- AgAuO2 (space group Pmmm): DFT-PBEsol ρ_calc 9.461 g/cm^3, average distance from each atom to its closest neighbor 2.087 Å, length of lattice vector a 3.071 Å, length of lattice vector b 3.426 Å, unit-cell edge length c 5.619 Å, mean distance d_avg of the 4 nearest atoms from the Au site 2.027 Å
- CsK2Cu3As2 (space group R-3m, rhombohedral): DFT-r2SCAN ρ_calc 4.407 g/cm^3, average distance from each atom to its closest neighbor 2.777 Å, length of lattice vector a 5.856 Å, unit-cell edge length c 20.99 Å, mean interatomic distance between potassium and its 14 nearest neighbouring atoms 3.534 Å, mean interatomic distance between cesium and its 14 nearest neighbouring atoms 3.827 Å
- Cs2KAu3Br6 (space group C2/m, monoclinic): DFT-PBEsol ρ_calc 3.749 g/cm^3, average distance from each atom to its closest neighbor 2.663 Å, length of lattice vector a 9.831 Å, length of lattice vector b 17.07 Å, unit-cell edge length c 7.982 Å, ∠(a, c) of the conventional cell 114.6 °
- CeSnO4 (space group P4/mmm, tetragonal): DFT-HSE06 ρ_calc 7.430 g/cm^3, average distance from each atom to its closest neighbor 2.244 Å, mean interatomic distance between cerium and its 8 nearest neighbouring atoms 2.314 Å, mean interatomic distance between tin and its 8 nearest neighbouring atoms 2.230 Å
- PbCdSTe (space group R3m, rhombohedral): DFT-PBEsol ρ_calc 6.354 g/cm^3, average distance from each atom to its closest neighbor 2.687 Å, length of lattice vector a 4.807 Å, unit-cell edge length c 18.78 Å, mean distance d_avg of the 4 nearest atoms from the Pb site 2.843 Å
- CsScS2 (space group R-3m, rhombohedral): DFT-r2SCAN ρ_calc 3.859 g/cm^3, average distance from each atom to its closest neighbor 2.834 Å, length of lattice vector a 3.884 Å, unit-cell edge length c 23.91 Å, mean distance d_avg of the 6 nearest atoms from the Sc site 2.634 Å
- CaGeIn4O8 (space group R3m): DFT-r2SCAN ρ_calc 5.991 g/cm^3, average distance from each atom to its closest neighbor 2.050 Å, length of lattice vector a 6.669 Å, unit-cell edge length c 15.11 Å, mean distance d_avg of the 4 nearest atoms from the O site 2.223 Å
- WCu4 (space group I4/mmm, tetragonal): DFT-r2SCAN ρ_calc 11.73 g/cm^3, average distance from each atom to its closest neighbor 2.534 Å, length of lattice vector a 2.602 Å, unit-cell edge length c 18.32 Å, mean distance d_avg of the 12 nearest atoms from the W site 2.677 Å